Computed values

Crystal  Symmetry  System  Theory  Result
BeSi₄O₉  Aem2, orthorhombic  -  a search for surface states (r²SCAN)  theoretical in-gap extent of unoccupied surface states below the bulk CBM 0.23 eV; theoretical extent of occupied surface states into the band gap 0.78 eV; theoretical total in-gap energy width of surface states 1.01 eV
MgCaAsN₃  Cc, monoclinic  Mg-site Al  the study of a defect in HSE06 (with r²SCAN's lattice and size correction)  ionisation energy of the Al donor (E_CBM − ED) from HSE06 0.70 eV; acceptor transition level of the defect above the valence band maximum (HSE06) 3.49 eV; HSE06 energy separation between the deepest defect level and the nearest band edge 0.70 eV